First-principles data

Ag3SbO4 (P4122) / HSE06 / calculated direct band gap 1.45 eV
As32Cd16Ge15Te (P-4, #81) / HSEsol / volume 25.1 Å³/atom
Ga2GePt3Si3 (Pmmn, #59), (021) facet / r²SCAN / specific surface energy 1.12 J/m2
Nb4Ge3 (I-43d) / PBEsol / volume 16.8 Å³/atom
CoNi9 (Cmcm, #63) / r²SCAN / net magnetic moment μ 0.84 Bohr magnetons per atom [experiment: Co0.1Ni0.9 (alloy, fcc, Fm-3m): saturation moment per atom 0.712 μB (298 K)]
Hf11NiO24 (P-1, #2) / r²SCAN / rigidity modulus 98 GPa / elastic modulus 257 GPa
HfN5Sc4 (Immm, #71) / r²SCAN / rigidity modulus 179 GPa / elastic modulus 424 GPa
SrY2Rh9 (R-3m), (0001) surface / BEEF-vdW, on RPBE's structures / energy of adsorption E_ad of hydrogen at the BEEF-vdW level -0.61 eV / E_ads of CH3 (BEEF-vdW) 0.43 eV / difference in adsorption energies (H minus CH3) at the BEEF-vdW level -1.04 eV